the first transition state in the aqueous cleavage of the Si-O bond of Si(CH3)(OH)2-OSi(OH)3 (a cluster model of a low-k organosilicate) by F⁻ with NH4⁺, 3 further explicit waters, etchant at 1 mol/L, its parts already together, associative path; at this point: Si-F forms; B3LYP-D4/C-PCM; silicon–oxygen separation along the bond to the leaving group 1.674 Å; imag. freq. (abs. value) 146 cm^-1; length of the partially formed Si-F bond 2.181 Å; angle of the bond being formed to the leaving-group bond 172 deg